DFT results

formula & space group & theory & computed lowest direct bandgap [eV] \\
\hline
SrMnWO6 & P312 & r2SCAN+U & 2.70 \\
Cs$_{5}$ZrTiF$_{13}$ & P3m1, #156 & HSE06 & 4.71 \\